Simulation summary

Within r2SCAN+rVV10//rev-vdW-DF2, HF adsorbed on the (111) facet of CoSi2 with Si as the terminating layer (remark: the same calculation in rev-vdW-DF2 missed its lab check on binding energies) is found to have a harmonic free energy of adsorption at 10 Pa (200 °C) of 0.70 eV, a harmonic free energy of adsorption at 10 Pa (300 °C) of 0.89 eV and a harmonic free energy of adsorption at 10 Pa (400 °C) of 1.07 eV.